Computed values

r2SCAN gives the LaPt2Si2 (101) surface (P4/nmm, tetragonal) a surface energy of 1.40 J/m².
r²SCAN+rVV10 predicts that the HfPd (111) surface (Pmma, orthorhombic) has a surface energy of 1.84 J/m².